Formula & Space group & Case & Functional & Shortest distance from Zn to the nearest Zn [Å] & Shortest distance from Zn to the nearest Ir [Å] & Shortest distance from Ir to the nearest Ir [Å] \\
\hline
Ir & Fm-3m & randomly distributed substitutional Zn on Ir sites, 12.0 for every 100 atomic sites of the perfect crystal & PBEsol & 2.66 & 2.66 & 2.64 \\